Computed values

According to r2SCAN meta-GGA, Cu$_3$MoTi$_4$ [P4/mmm] (-2.4% strain applied along the [100] axis) has a V/N of 14.7 Å³ per atom.